Calculated properties

Rb4SiS4 (space group #137) by r2SCAN+rVV10 → mean electron mass 0.38 m_e